First-principles data

With r2SCAN+rVV10 shifted to the HSE06 gap, we obtain for the cesium rubidium yttrium bromide CsRb2YBr6 (P2_1/c) a refractive index at long wavelengths of 1.69, an electronic permittivity of 2.86, a refractive index at 589 nm of 1.72, a birefringence at long wavelengths of 0.011, a birefringence at 589 nm of 0.011 and a Abbe number of 34.
With r2SCAN shifted to the HSE06 gap, we obtain for Tl2EuP4O12 (I-4) a refractive index at long wavelengths of 1.75, an electronic permittivity of 3.07, a refractive index at 589 nm of 2.03, a birefringence at long wavelengths of 0.044, a birefringence at 589 nm of 0.143 and an onset of direct absorption at 1 per μm of 2.01 eV.